Computed values

When Sn4Cu4Ho3 [C2/m] is calculated with DFT-r2SCAN, the dNN(Cu–Cu) is 2.60 Å, the Cu–Sn nearest-neighbor distance is 2.60 Å, the Ho–Sn nearest-neighbor distance is 3.02 Å and the Ho–Cu nearest-neighbor distance is 3.06 Å. When Zn3AuCu4 [Pmma] is calculated with DFT-r2SCAN, the Cu–Zn nearest-neighbor distance is 2.54 Å and the Cu–Au nearest-neighbor distance is 2.64 Å. When TiZr2In2S6 [C2/m] is calculated with DFT-r2SCAN, the Ti–S nearest-neighbor distance is 2.50 Å, the Zr–S nearest-neighbor distance is 2.56 Å and the In–S nearest-neighbor distance is 3.09 Å. When PtNiCoV [Pmmm] is calculated with DFT-r2SCAN, the Ni–Pt nearest-neighbor distance is 2.57 Å and the V–Co nearest-neighbor distance is 2.57 Å. When CaTl2GeBr6 [R3] is calculated with r2SCAN+rVV10, the Ge–Br nearest-neighbor distance is 2.77 Å, the Ca–Br nearest-neighbor distance is 2.84 Å and the Tl–Br nearest-neighbor distance is 3.28 Å. When SnGaPd3 [P21/m] is calculated with DFT-r2SCAN, the Pd–Ga nearest-neighbor distance is 2.48 Å and the Pd–Sn nearest-neighbor distance is 2.66 Å. We ran DFT-r2SCAN on GaCu3Sc4 [R-3m] and found that its Sc–Cu nearest-neighbor distance is 2.77 Å and its Sc–Ga nearest-neighbor distance is 2.85 Å. We ran r2SCAN+rVV10 on Y6BeBr10 [P-1] and found that its Y–Be nearest-neighbor distance is 2.63 Å and its Y–Br nearest-neighbor distance is 2.79 Å. We ran DFT-r2SCAN on V3WIr4 [Cmmm] and found that its V–Ir nearest-neighbor distance is 2.61 Å, its V–W nearest-neighbor distance is 2.68 Å and its W–Ir nearest-neighbor distance is 2.68 Å. We ran DFT-r2SCAN on Mn2Pr4As5 [P-3m1] and found that its Mn–As nearest-neighbor distance is 2.51 Å and its Pr–As nearest-neighbor distance is 2.98 Å. We ran r2SCAN+rVV10 on K2P2S6 [Immm] and found that its P–S nearest-neighbor distance is 1.97 Å and its K–S nearest-neighbor distance is 3.39 Å. We ran DFT-r2SCAN on Co11Gd3B4 [P6/mmm] and found that its Co–B nearest-neighbor distance is 2.04 Å, its dNN(Co–Co) is 2.42 Å and its Gd–Co nearest-neighbor distance is 2.89 Å. We ran DFT-r2SCAN on TaTi4Hf [C2/m] and found that its dNN(Ti–Ti) is 2.75 Å, its Ti–Ta nearest-neighbor distance is 2.81 Å and its Hf–Ti nearest-neighbor distance is 2.96 Å. When Ag4SeS [Imma] is calculated with DFT-r2SCAN, the Ag–S nearest-neighbor distance is 2.67 Å and the Ag–Se nearest-neighbor distance is 2.77 Å. We ran DFT-r2SCAN on Pu3ThCs2O12 [C2/m] and found that its Pu–O nearest-neighbor distance is 1.84 Å, its Th–O nearest-neighbor distance is 2.17 Å and its Cs–O nearest-neighbor distance is 3.06 Å. When ScIrPdSn [F-43m] is calculated with DFT-r2SCAN, the Ir–Sn nearest-neighbor distance is 2.81 Å, the Sc–Ir nearest-neighbor distance is 2.81 Å and the Sc–Pd nearest-neighbor distance is 2.81 Å. When GaCo2Nb2 [Immm] is calculated with DFT-r2SCAN, the dNN(Co–Co) is 2.29 Å, the Co–Ga nearest-neighbor distance is 2.37 Å and the Nb–Co nearest-neighbor distance is 2.55 Å. We ran DFT-r2SCAN on Al2AgPd8 [Immm] and found that its Pd–Al nearest-neighbor distance is 2.55 Å, its dNN(Pd–Pd) is 2.66 Å and its Pd–Ag nearest-neighbor distance is 2.72 Å. When CaNi2RuGa4 [R-3m] is calculated with DFT-r2SCAN, the Ni–Ga nearest-neighbor distance is 2.45 Å, the Ru–Ga nearest-neighbor distance is 2.54 Å and the Ca–Ga nearest-neighbor distance is 3.07 Å. When TiCs2OF4 [Cmcm] is calculated with DFT-r2SCAN, the Ti–O nearest-neighbor distance is 1.67 Å, the Ti–F nearest-neighbor distance is 1.91 Å, the Cs–F nearest-neighbor distance is 3.01 Å and the Cs–O nearest-neighbor distance is 3.09 Å. When Rh9Ni2Fe [P4/mmm] is calculated with DFT-r2SCAN, the Ni–Rh nearest-neighbor distance is 2.63 Å, the dNN(Rh–Rh) is 2.64 Å and the Fe–Rh nearest-neighbor distance is 2.66 Å. We ran DFT-r2SCAN on Zr5Fe6Al [Immm] and found that its Zr–Fe nearest-neighbor distance is 2.69 Å and its Fe–Al nearest-neighbor distance is 2.75 Å. When PuLaO2I2 [P4mm] is calculated with r2SCAN+rVV10, the Pu–O nearest-neighbor distance is 2.35 Å, the La–O nearest-neighbor distance is 2.38 Å, the Pu–I nearest-neighbor distance is 3.42 Å and the La–I nearest-neighbor distance is 3.45 Å. We ran DFT-r2SCAN on Zn3Ba2Si4 [C2/m] and found that its dNN(Si–Si) is 2.37 Å, its Zn–Si nearest-neighbor distance is 2.54 Å and its Ba–Si nearest-neighbor distance is 3.22 Å. When Sn3Pt4LaSr2 [P-4m2] is calculated with DFT-r2SCAN, the Pt–Sn nearest-neighbor distance is 2.62 Å, the La–Pt nearest-neighbor distance is 2.86 Å and the Sr–Pt nearest-neighbor distance is 3.40 Å. When Ga2Cu5Ni [Pbam] is calculated with DFT-r2SCAN, the Ni–Ga nearest-neighbor distance is 2.49 Å, the dNN(Cu–Cu) is 2.54 Å and the Cu–Ga nearest-neighbor distance is 2.54 Å. When AgPuTiS4 [Imma] is calculated with DFT-r2SCAN, the Ti–S nearest-neighbor distance is 2.44 Å, the Ag–S nearest-neighbor distance is 2.56 Å and the Pu–S nearest-neighbor distance is 2.72 Å. We ran r2SCAN+U on K2Ni2S3O12 [P213] and found that its S–O nearest-neighbor distance is 1.47 Å, its Ni–O nearest-neighbor distance is 2.03 Å and its K–O nearest-neighbor distance is 2.82 Å. When InZnAuY [F-43m] is calculated with DFT-r2SCAN, the Au–In nearest-neighbor distance is 2.98 Å, the Y–Au nearest-neighbor distance is 2.98 Å and the Y–Zn nearest-neighbor distance is 2.98 Å. When BiLa2Cs3Se6 [C2/m] is calculated with r2SCAN+rVV10, the Bi–Se nearest-neighbor distance is 2.98 Å, the La–Se nearest-neighbor distance is 3.03 Å and the Cs–Se nearest-neighbor distance is 3.59 Å. We ran r2SCAN+rVV10 on C12H16Cl2N2O [P-1] and found that its H–O nearest-neighbor distance is 0.98 Å, its H–N nearest-neighbor distance is 1.07 Å, its C–H nearest-neighbor distance is 1.08 Å, its C–N nearest-neighbor distance is 1.34 Å, its dNN(C–C) is 1.37 Å and its H–Cl nearest-neighbor distance is 1.92 Å. We ran DFT-r2SCAN on La12Al7Si [I4/mcm] and found that its dNN(Al–Al) is 2.76 Å, its La–Si nearest-neighbor distance is 3.10 Å, its dNN(La–La) is 3.16 Å and its La–Al nearest-neighbor distance is 3.21 Å.